First-principles data

At the r2SCAN+U level, orthorhombic Sr₃MnO₄ (strontium manganese oxide) (Fmmm, #69) shows a ρ_calc of 4.70 g/cm^3.
According to DFT (PBE), orthorhombic MoTiOBr₇ (Fmm2, #42) has a ρ_calc of 2.36 g/cm^3, an E_hull (compound itself excluded from the hull) of 46 meV per atom and an E_coh per atom of 3.49 eV per atom.
According to r2SCAN meta-GGA, orthorhombic intermetallic Lu₃Cu₃Ga₈ (Immm, #71) has a ρ_calc of 9.06 g/cm^3, an E_hull (compound itself excluded from the hull) of 1 meV per atom, an E_coh per atom of 3.86 eV per atom and a D(EF) of 0.28 per eV per atom.
At the r2SCAN meta-GGA level, tetragonal RbLiZnBr₄ (rubidium lithium zinc bromide) (I-4, #82) shows a ρ_calc of 3.09 g/cm^3 and an E_coh per atom of 2.81 eV per atom.